Computed values

formula & theory & diffusion barrier [eV] \\
\hline
Si hop along the Si⁺–O–Si³⁺ bridge (across 28, ∠Si–O–Si = 150°) in model G of the SiO2/Si(110) interface at a strain of -3.0% & r²SCAN (VASP, on a learned potential's structure, mesh: 2) & 2.25 \\
S hopping along O-Si⁴⁺-S(for O) in amorphous SiO2, model A (around 144: Si-O-Si 174° and 131°) & HSE06 (VASP, on relaxed structures, arrangements: 3, test path: True) & 0.11 \\
a-SiO2 model C with Sb migrating around site 60 along O-Si(IV)-O (Si-O-Si = 131° and 129°) & HSE06 (VASP, on relaxed structures, arrangements: 3, test path: True) & 1.86 \\